{"compound": "TbTiO3Cl", "space_group": "C2/m", "method": "r2SCAN", "remark": "4f moments left out", "magnetization M [Bohr magnetons per atom]": 0.00}
{"compound": "Sc2ZrOs2Cd", "space_group": "P4/mmm", "method": "r2SCAN", "magnetization M [Bohr magnetons per atom]": 0.00}